antifluorite K2O
functional: an optimally tuned hybrid (PBE-based)
calculated band gap indirectness (E_dir − Eg) from the optimally tuned hybrid: 0.51 eV
tuned SR EXX fraction: 26.4 %
WF spread Ω for the orbital used to tune the hybrid: 1.44 Å²

Li2Ta2C [P63/mmc, hexagonal]
functional: the learned potential PET-MAD, at its own relaxed structure and not DFT's
volume per atom (ML potential): 16.76 Å³ per atom
ML-potential formation energy E_form: -0.153 eV/atom
energy above competing phases from a machine-learned potential: 259 meV/atom

VSbO4 [I41md], start: HSE06
functional: spin-polarised G0W0 from HSE06 (with PBE+U's spin-orbit coupling added)
SOC-corrected G₀W₀ bandgap (HSE06 starting point): 2.16 eV
CBM spin splitting (G0W0+SOC, HSE06 starting point): 0.27 eV
energy of the lowest unoccupied d state above the CBM (G0W0 on HSE06, with SOC): 1.14 eV

CsCaBr2Cl [P4/mmm]
functional: HSE
calculated minimum direct energy gap: 6.21 eV

TiV2Sn [Fm-3m, cubic]
functional: r²SCAN
atomic volume: 16.7 Å³ per atom

HgAu2O2 [C2/c, monoclinic]
functional: r2SCAN+rVV10
atomic volume: 17.3 Å³ per atom

Cs3Er2Sb3 [Cmcm, orthorhombic]
functional: r²SCAN
crystallographic density Dx: 5.16 g cm⁻³
energy relative to competing phases: 108 meV/atom

MgCoO2 [Pna21, orthorhombic]
functional: r2SCAN+U
calculated minimum direct energy gap: 2.28 eV

LiScO2 [I41/amd]
functional: r2SCAN+rVV10
formation enthalpy: -3.29 eV/atom

Y3Sc2Al5B20 [Cmmm]
functional: r²SCAN
bulk modulus K: 186 GPa

AgIn5Se8 [P-42m, tetragonal]
functional: r²SCAN
high-frequency dielectric constant ε∞ (r2SCAN): 7.12

ordered La2SnBr0.5Cl1.5 [P-3m1, trigonal]
functional: r2SCAN+rVV10
net magnetic moment μ: 0.00 Bohr magnetons per atom

PtBr2 [R-3m, rhombohedral]
functional: r2SCAN+rVV10
formation enthalpy: -0.03 eV/atom
experiment: PtBr2 (phase not stated): formation enthalpy -82 kJ/mol (298 K)

U5Si4 [C2/m, monoclinic]
functional: r²SCAN
net magnetic moment μ: 0.00 Bohr magnetons per atom

BaSrPtH6 [Aea2, orthorhombic]
functional: r²SCAN
formation enthalpy: -0.66 eV/atom

Zn3Si2S7 [P1]
functional: r²SCAN
formation enthalpy: -0.83 eV/atom